Compound; Space group; Theory; Mean atomic volume [Å³ per atom]
trigonal GaIn2B3Sb6; P3m1; PET-MAD-S 1.6 (machine-learned potential); 24.7